First-principles data

A15 V3As (Pm-3n) / r²SCAN+SOC / energy of formation: -0.53 eV per atom